Calculated properties

Si–Ge bond cleavage in Si(GeH₃)₂(OH)-GeH₃ (SiGe cluster model) by OH⁻ and N(CH₃)₄⁺ in aqueous solution, associative reaction path, 1 M etchant as a preformed complex, 3 added explicit waters / PBE0-D3(BJ)/SMD//B3LYP-D4 (remark: this method missed its lab check; the change with temperature is unreliable; ωB97M-V's barriers for Ge and SiGe are far above those from measured etch rates) / log10 k (Eyring, per bond, k in s⁻¹, 80 °C, 1 M preassociated etchant) 3.5
antipolar orthorhombic (Pbca) ZrO2 with La on 12.5% of the cation sites and W on 6.25% of the cation sites, stress-free, one quasi-random Zr26La4W2O64 cell / r2SCAN+rVV10 / O effective coordination number 3.1 / mean bond length around O 2.138 Å
aqueous cleavage of the Si-Si bond of Si(OH)3-SiH2PH2 (a cluster model of phosphorus-doped silicon) by HF, microsolvated by 3 extra waters, 1 mol/L etchant, associative route / DLPNO-CCSD(T)/CBS//B3LYP-D4 plus ωB97M-V/SMD solvation (remark: this method missed its lab check) / Gibbs free energy of the reactant complex relative to the separated reactants at 25 °C 28.1 kJ mol⁻¹ / Gibbs free energy of the first transition state (Si-F bond formation) relative to the separated reactants at 25 °C 64.0 kJ mol⁻¹ / Gibbs free energy of the first intermediate (adduct) relative to the separated reactants at 25 °C 45.3 kJ mol⁻¹ / ΔG‡ of TS2 (Si–Si scission, 25 °C) measured from the separated reactants 85.5 kJ mol⁻¹ / ΔG(separated reactants → Int2) at 25 °C, with the bond cleaved and a new substituent on the central atom 62.6 kJ mol⁻¹ / TS3 free energy referenced to the free reactants (H transfer, 25 °C) 63.5 kJ mol⁻¹
gaseous ZnEt(nPr), name: ethyl(propyl)zinc / binary-encounter-Bethe (BEB) theory on G0W0 levels//ωB97X-D3(BJ) (remark: not checked against measurements) / total electron ionization cross section at 10 eV 0.218 Å² / total electron ionization cross section at 12 eV 0.736 Å² / total electron ionization cross section at 15 eV 2.71 Å² / total electron ionization cross section at 20 eV 6.70 Å² / total electron ionization cross section at 30 eV 12.5 Å² / total electron ionization cross section at 50 eV 17.2 Å²
first transition state for Si-N bond breaking in silicon nitride wet etching (cluster model Si(NH₂)F₂-N(SiH₃)₂, aqueous, H2O attack assisted by NH₃), 3 further explicit waters, etchant at 1 mol/L, associative path; at this point: Si-O forms / ωB97M-V/SMD//B3LYP-D4 / Wiberg bond order (WBO) of the silicon–nitrogen bond to the leaving group 0.80 / intrinsic atomic orbital (IAO) charge on the Si center 1.94 e / charge of the departing N atom in the intrinsic atomic orbital basis -1.34 e
Pt solute atom at the [1-10]-axis Σ11 symmetric tilt CSL boundary on the (113) plane of fcc Cu, one solute per 0.85 nm² of boundary area / RPBE (remark: the same calculation in r2SCAN missed its lab check) / minimum segregation energy over all sites, relative to a substitutional site in bulk Cu (negative if bound) -0.09 eV
bare m-ZrO₂(-111) surface, recoil ejection of Zr from the surface, Zr sitting 0.90 Å below the top atom, 6-fold coordinated to substrate O, one run after a 18.23 eV kick straight out along the normal, lateral cell area 1.33 nm², 0 K / r2SCAN molecular dynamics / ΔPE at 104.51 fs 13.18 eV / ΔPE at 140.74 fs 14.08 eV / ΔPE at 179.33 fs 13.90 eV / ΔPE at 222.34 fs 14.21 eV
the reaction SiHN(C(CH3)(NCH(CH3)2))(CH(CH3)2)* → iPr-amd* + SiH* on Co/Si-terminated CoSi2(110), iPr-amd: N,N'-diisopropylacetamidinate / rev-vdW-DF2 (remark: the barrier may be too low, as DFT didn't follow the whole path) / transition-state N–Si bond length for the bond being broken 2.56 Å / ν_imag of the transition state (magnitude, slab frozen) 115 cm-1 / net atomic Bader charges summed over the adsorbate in the transition state -0.41 e / zero-point energy correction to the forward activation energy -0.02 eV